First-principles data

At the r²SCAN level, the In4GaP5(100) surface (I-4m2) (thickness t = 6.1 Å) shows an ionization potential of 5.4 eV.